Calculated properties

Q: What does LDA give for Gd-substituted AlN in the layered hexagonal phase, kept flat, with Gd at 8.33% cation-site occupancy (film constrained in plane to the (0001) net of the wurtzite phase, equibiaxial strain +1%, alloy modeled by one Al44Gd4N48 SQS) (remark: not checked against measurements)?
A: The lattice constant a is 3.183 Å and the lattice constant c is 4.434 Å.

Task: estimate the rev-vdW-DF2//r2SCAN+rVV10 result for the reaction NiCl* + F* → Ni vacancy + NiFCl(g) at a top Ni atom (originally bonded to 5 F) on (110) surface of NiF2 (1.20 nm² surface cell) (remark: not checked against measurements; a state may be metastable; its electronic state is in doubt).
Answer: desorption energy of the etch product 3.68 eV

Task: estimate the BEEF-vdW on rev-vdW-DF2 geometries result for an ordered monolayer of the phosphonic acid C12H27O3P (R-PO(OH)2 → RPO3H* + ½ H2, R = dodecyl) on clean Ag(111) single-crystal surface (molecular coverage 3.47 nm⁻², 1 per periodic cell) (remark: not checked against measurements).
Answer: reaction energy per molecule (from the uncoated surface and the gas, negative if favourable) -1.49 eV and work function of the uncoated surface 4.68 eV

Q: What does transition-state theory on r2SCAN+rVV10 give for the reaction [C4H9O3P]H* + Hf(NMe2)4 → [C4H9O3P]Hf(NMe2)3* + HNMe2 (Hf(NMe2)4 = tetrakis(dimethylamido)hafnium) at a full inhibitor layer of butylphosphonic acid (bound by BuPO3H2 → PC4H10O3* + H*; 3.8 per nm²), less one molecule per cell, on bare C54-TiSi2(001) (1.57 nm² cell, gas at 10 Pa) (remark: not checked against measurements; a chelated product may be lower; from a constrained structure, not a true saddle; the slab has a lower form; the true top may be higher; with estimated vibrations)?
A: The log10 of the reverse rate constant in s⁻¹ (250 °C) is -1.6.

Q: What does r2SCAN+rVV10 give for the reaction SiH2Cl2(g) → SiHCl2* + H* (dissociative adsorption) at the two atoms of one dimer (bare Si and bare Si) on clean Si(001)-(2×1) with one top-layer Ge neighbour that is not bonded to the reaction site, at the nearest like site (2.36 nm² surface cell)?
A: The Si-Si distance at the transition state (a bond that the reaction forms) is 2.86 Å, the H-Si distance at the transition state (a bond that the reaction forms) is 1.67 Å, the Si-H distance at the transition state (a bond that the reaction breaks) is 1.61 Å and the lower bound on the transition state's imaginary frequency is 83 cm-1.

Task: estimate the r2SCAN+rVV10 result for a free-standing (111) slab of monoclinic (P21/c) ZrO2 with 5 cation layers (2x1 slab supercell without adsorbates) (remark: not checked against measurements; the k-mesh can miss a band edge).
Answer: electron affinity (from the bulk band edge, mean of both faces) 3.06 eV

Q: What does harmonic transition-state theory on optB88-vdW//rev-vdW-DF2 give for AlH2(a) → AlH(a) + H(a) on Al3Sc(111)-Al/Sc (remark: the same calculation in rev-vdW-DF2 missed its lab check on barriers)?
A: The log10 of the forward rate constant in s⁻¹ (200 °C) is 8.1, the log10 of the forward rate constant in s⁻¹ (300 °C) is 9.0, the log10 of the forward rate constant in s⁻¹ (400 °C) is 9.6 and the log10 of the backward rate constant in s⁻¹ (300 °C, per site at unit coverages) is 8.4.

Q: What does HSE06 give for a-InGaZnO (In:Ga:Zn = 3:1:1) with one O atom replaced by F (oxygen position formerly bound to one zinc (1.91 Å) and two indium atoms (2.02, 2.03 Å)) (remark: a learned potential made the glass; not checked against measurements; one site in one model)?
A: The reaction energy of filling the O vacancy (negative if favourable) (from ½F2, charge 0 when empty and +1 when filled, Fermi level at the conduction band minimum) is -3.78 eV.